DFT results

compound & system & functional & remark & result \\
\hline
amorphous indium-gallium oxide (3:1 In:Ga) & O atom (of those within 4 Å) whose 1s level changes most at an O vacancy (charge +2) & r2SCAN with a full core hole & such values missed their lab check; a learned potential made the glass; some sites include a lasting rearrangement of the glass & spread (1 s.d.) of the shift in the centre of gravity of the O K-edge absorption among 16 sites 0.26 eV; site-averaged oxygen K-edge X-ray absorption centroid shift (5 sites bonded to 2 indium and 1 gallium atoms, each referenced to the same atom without the defect) -0.08 eV; site-averaged oxygen K-edge X-ray absorption centroid shift (4 sites bonded to 3 indium and 1 gallium atoms, each referenced to the same atom without the defect) -0.14 eV; shift of the centroid of the O K-edge absorption (relative to the same atom without the defect, mean over the 4 sites where it's bonded to 4 In) -0.12 eV \\
a-InGaZnO$_{4}$ at a low density of 4.75 g/cm³ & hydroxyl's O at interstitial H (charge +1) & LAK with a full core hole on r2SCAN geometries & such values missed their lab check; a learned potential made the glass; some sites include a lasting rearrangement of the glass & spread (1 s.d.) of the shift in the centre of gravity of the O K-edge absorption among 16 sites 0.23 eV; shift of the centroid of the O K-edge absorption (relative to the same atom without the defect, mean over the 3 sites where it's bonded to 2 In) 0.97 eV; site-averaged oxygen K-edge X-ray absorption centroid shift (3 sites bonded to 2 indium and 1 zinc atoms, each referenced to the same atom without the defect) 0.73 eV; site-averaged oxygen K-edge X-ray absorption centroid shift (6 sites bonded to 1 indium and 2 zinc atoms, each referenced to the same atom without the defect) 0.81 eV \\